formula	space group	method	long-wavelength limit of the optical refractive index n<sub>∞</sub>	electronic contribution to the dielectric constant	real refractive index (589 nm)	long-wavelength refractive-index anisotropy	double refraction for 589 nm light	photon energy at which the direct absorption coefficient reaches 1 μm⁻¹ [eV]
triclinic Cr<sub>2</sub>XeF<sub>10</sub>	P-1, #2	r2SCAN+U+rVV10 shifted to the HSE06 gap	1.69	2.84	1.73	0.194	0.197	2.81